DFT results

In3Ga3SeTe5 [Cm, No. 8]; PET-OMAD-S+D3(BJ) (machine-learned potential) (remark: without LO-TO splitting); highest-frequency Γ mode without LO–TO splitting: 259 cm⁻¹
Zr3Se2 [I4/mmm, No. 139]; PBEsol (remark: without LO-TO splitting); highest-frequency Γ mode without LO–TO splitting: 244 cm⁻¹
Ta4Rh5 [I4/mmm]; PBEsol (remark: without LO-TO splitting); highest-frequency Γ mode without LO–TO splitting: 222 cm⁻¹
La5GaSe4 [I4/m, No. 87]; MACE-MPA-0 (machine-learned potential) (remark: without LO-TO splitting); highest-frequency Γ mode without LO–TO splitting: 144 cm⁻¹